Simulation summary

Ca₂AlTaO₆ (space group #12) by r²SCAN with spin–orbit coupling => magnitude of the valence-band spin splitting 0.00 meV, spin-splitting parameter α of the valence band 0.00 eV Å, magnitude of the conduction-band spin splitting 0.00 meV, linear spin-splitting coefficient of the conduction band 0.00 eV Å
C₁₅H₁₂N₂OS (space group #2) by r²SCAN with spin–orbit coupling => magnitude of the valence-band spin splitting 0.00 meV, spin-splitting parameter α of the valence band 0.00 eV Å, magnitude of the conduction-band spin splitting 0.00 meV, linear spin-splitting coefficient of the conduction band 0.00 eV Å
CsNO2 (space group P3121) by r²SCAN with spin–orbit coupling => magnitude of the valence-band spin splitting 1 meV, magnitude of the conduction-band spin splitting 0.00 meV
BaZnOSe (space group Cmcm) by r²SCAN with spin–orbit coupling => magnitude of the valence-band spin splitting 0.00 meV, spin-splitting parameter α of the valence band 0.00 eV Å, magnitude of the conduction-band spin splitting 0.00 meV, linear spin-splitting coefficient of the conduction band 0.00 eV Å
C₁₃H₁₉NO₃ (space group #4) by r²SCAN with spin–orbit coupling => magnitude of the valence-band spin splitting 0.00 meV, magnitude of the conduction-band spin splitting 0.00 meV
La(SH)₃ (space group #176) by r²SCAN with spin–orbit coupling => magnitude of the valence-band spin splitting 0.00 meV, spin-splitting parameter α of the valence band 0.00 eV Å, magnitude of the conduction-band spin splitting 0.00 meV, linear spin-splitting coefficient of the conduction band 0.00 eV Å
BaPb₂Cl₆ (space group #162) by r²SCAN with spin–orbit coupling => magnitude of the valence-band spin splitting 0.00 meV, spin-splitting parameter α of the valence band 0.00 eV Å, magnitude of the conduction-band spin splitting 0.00 meV, linear spin-splitting coefficient of the conduction band 0.00 eV Å
SrY₂Te₄ (space group #62) by r²SCAN with spin–orbit coupling => magnitude of the valence-band spin splitting 0.00 meV, spin-splitting parameter α of the valence band 0.00 eV Å, magnitude of the conduction-band spin splitting 0.00 meV, linear spin-splitting coefficient of the conduction band 0.00 eV Å
HgC4N3H5Cl2 (space group P21/m) by r²SCAN with spin–orbit coupling => magnitude of the valence-band spin splitting 0.00 meV, spin-splitting parameter α of the valence band 0.00 eV Å, magnitude of the conduction-band spin splitting 0.00 meV, linear spin-splitting coefficient of the conduction band 0.00 eV Å
LaScO₂Te (space group #63) by r²SCAN with spin–orbit coupling => magnitude of the valence-band spin splitting 0.00 meV, spin-splitting parameter α of the valence band 0.00 eV Å, magnitude of the conduction-band spin splitting 0.00 meV, linear spin-splitting coefficient of the conduction band 0.00 eV Å
Ca₅MgCl₁₂ (space group #12) by r²SCAN with spin–orbit coupling => magnitude of the valence-band spin splitting 0.00 meV, spin-splitting parameter α of the valence band 0.00 eV Å, magnitude of the conduction-band spin splitting 0.00 meV, linear spin-splitting coefficient of the conduction band 0.00 eV Å
LiCa2IO6 (space group R-3) by r²SCAN with spin–orbit coupling => magnitude of the valence-band spin splitting 0.00 meV, spin-splitting parameter α of the valence band 0.00 eV Å, magnitude of the conduction-band spin splitting 0.00 meV, linear spin-splitting coefficient of the conduction band 0.00 eV Å
Ag4ZrS4 (space group I-42m) by r²SCAN with spin–orbit coupling => magnitude of the valence-band spin splitting 9 meV, magnitude of the conduction-band spin splitting 0.00 meV
K₃PO₃S (space group #11) by r²SCAN with spin–orbit coupling => magnitude of the valence-band spin splitting 0.00 meV, spin-splitting parameter α of the valence band 0.00 eV Å, magnitude of the conduction-band spin splitting 0.00 meV, linear spin-splitting coefficient of the conduction band 0.00 eV Å
Cs₂B₁₂Br₁₂ (space group #148) by r²SCAN with spin–orbit coupling => magnitude of the valence-band spin splitting 0.00 meV, spin-splitting parameter α of the valence band 0.00 eV Å, magnitude of the conduction-band spin splitting 0.00 meV, linear spin-splitting coefficient of the conduction band 0.00 eV Å
LaCu3S3 (space group P-31m) by r²SCAN with spin–orbit coupling => magnitude of the valence-band spin splitting 0.00 meV, spin-splitting parameter α of the valence band 0.00 eV Å, magnitude of the conduction-band spin splitting 0.00 meV, linear spin-splitting coefficient of the conduction band 0.00 eV Å